We ran r2SCAN on MnSnO3 (space group R3c) (remark: not the ground state; doubtful) and found that its electronic density of states near the Fermi level (within about 0.4 eV) is 0.037 states/eV per atom and its spin polarization ratio near the Fermi energy is 74.48 %.